{"compound": "InCu2Pd9", "space_group": "P4/mmm", "method": "r²SCAN", "mean Bader effective charge Q_B of Pd [e]": -0.17, "mean Bader effective charge Q_B of Cu [e]": 0.31, "mean Bader effective charge Q_B of In [e]": 0.86}
{"compound": "ZnHg4Te5", "space_group": "R3m", "method": "r2SCAN+rVV10", "real dielectric function ε_1(633 nm)": 14, "imaginary part of the relative permittivity at 633 nm": 10}
{"compound": "PdNi3Zr4", "space_group": "Pmm2", "method": "r²SCAN", "EFG tensor eigenvalue V_zz for Pd [×10²¹ V/m²]": 12.0, "asymmetry parameter η of the Pd EFG tensor": 0.57, "magnitude of e²qQ/h at the Pd site [MHz]": 192, "highest NQR transition frequency for Pd [MHz]": 54.4}
{"compound": "Pt9NiNb2", "space_group": "P4/mmm", "method": "r²SCAN", "electronic DOS at the Fermi energy [per eV per atom]": 0.49}